orthorhombic In₃BP₄ (Amm2)
functional: hybrid DFT (HSE06)
formation energy: -0.1 eV/atom

tetragonal ZrCuIn₅ (P4/mmm)
functional: DFT (r2SCAN)
formation energy: -0.1 eV/atom

tetragonal CaPdGa₂Ge (I4mm)
functional: DFT-LDA
formation energy: -0.7 eV/atom

tetragonal Hg₂Mg₂Se₃Te (P4̄m2)
functional: DFT-LDA
formation energy: -0.7 eV/atom

cubic ZrCoBi (F4̄3m)
functional: PET-OMat-S (machine-learned potential)
formation energy: -0.4 eV/atom

hexagonal aluminum phosphide (P6̄m2)
functional: RPA@r2SCAN
formation energy: -0.2 eV/atom
experiment: AlP (F-43m): formation enthalpy -166.5 kJ/mol (single crystal, 298 K)

TiPtAu (I4mm)
functional: DFT (PBEsol)
formation energy: -0.7 eV/atom

HfMo2N (Cmmm)
functional: PET-OMat-S (machine-learned potential)
formation energy: -0.5 eV/atom

hexagonal Nb₄GeSiN₂ (P6̄m2)
functional: N12
formation energy: -0.8 eV/atom

hexagonal HfTaCSb (P6̄m2)
functional: optB86b-vdW
formation energy: -0.6 eV/atom

Ir2Ni4In2BC (I4/mmm)
functional: DFT (r2SCAN)
formation energy: -0.1 eV/atom

trigonal cadmium metaphosphate (P3̄1m)
functional: SCAN+rVV10
formation energy: -2.1 eV/atom

In2STe2 (I41md)
functional: r2SCAN+D3(BJ)
formation energy: -0.4 eV/atom

tetragonal Si₃Ge₂Sn (I4̄m2)
functional: vdW-DF3-opt2
formation energy: 0.1 eV/atom

tetragonal YLuBiO₂ (I4mm)
functional: MACE-MPA-0 (machine-learned potential)
formation energy: -2.8 eV/atom

trigonal Sn₂Sc₂Se₅ (P3̄m1)
functional: r2SCAN+rVV10
formation energy: -1.2 eV/atom

Fe3Ag3O4 (R-3m)
functional: hybrid DFT (HSE06)
remark: not the ground state
formation energy: -0.4 eV/atom

monoclinic Li₂ZnScInSe₄S (Cm)
functional: DFT (PBEsol)
formation energy: -1.0 eV/atom

monoclinic Y₂ScN₂ (Cm)
functional: rMS-RPBEl
formation energy: -1.3 eV/atom

BiGaO2S (P4mm)
functional: MACE-MPA-0 (machine-learned potential)
formation energy: -1.3 eV/atom

orthorhombic Zn₆SeSTe₄ (I222)
functional: PET-OMAD-S (machine-learned potential)
formation energy: -0.4 eV/atom

cubic GaAl₆BN₈ (F4̄3m)
functional: revTPSS
remark: doubtful: it includes the strain energy of another functional's geometry
formation energy: -1.1 eV/atom

trigonal InSiO₃ (P3̄1m)
functional: r2SCAN+D3(BJ)-ATM
formation energy: -2.2 eV/atom

ZrZnSn2 (P4/mmm)
functional: DFT (PBEsol)
formation energy: -0.2 eV/atom